DFT results

rVV10 run on In4Se3S (space group P2/m), sheet, 1 layer finished: m_e* = 0.19 mₑ
DFT-r2SCAN run on wolframite NiO4W, Pb dopant on a Ni site, 1 in 4 (remark: not the ground state) finished: total spin magnetic moment of the cell = 6 Bohr magnetons, largest local magnetic moment (spin contribution) = 1.705 Bohr magnetons
DFT-PBEsol run on Fe2NiPd9 (space group P4/mmm, no. 123), neutral missing Fe atom, 48-atom cell (remark: doubtful) finished: total spin magnetic moment of the cell = 36.23 Bohr magnetons
DFT-PBEsol run on Hf3ZrC2Sn2 (space group P3m1) (remark: without LO-TO splitting) finished: highest Γ-point phonon frequency = 594 cm⁻¹